DFT results

r2SCAN+rVV10 run on h-BN, K(i) finished: potassium Bader net charge at a total defect charge of +1 = 0.79 e